Simulation summary

| formula | space group | theory | result | measured |
|---|---|---|---|---|
| HeLu2Hf2O7 | No. 227 | r²SCAN | volumetric mass density 9.67 g/cm^3; energy relative to competing phases 212 meV/atom; cohesive energy (E_coh) 6.75 eV/atom | - |
| CaGe4O9 | C2 | r²SCAN | volumetric mass density 4.65 g/cm^3; energy relative to competing phases 27 meV/atom; cohesive energy (E_coh) 5.14 eV/atom | CaGe4O9 (hexagonal): density = 4.61 g/cm³ |
| Pt2Ag | Pnma | r²SCAN | volumetric mass density 17.44 g/cm^3; energy relative to competing phases 27 meV/atom; cohesive energy (E_coh) 4.75 eV/atom; total DOS at the Fermi energy 0.74 per eV per atom | - |
| Pd2PtCu | No. 65 | r²SCAN | volumetric mass density 13.73 g/cm^3; energy relative to competing phases -6 meV/atom; cohesive energy (E_coh) 4.55 eV/atom; total DOS at the Fermi energy 0.97 per eV per atom | - |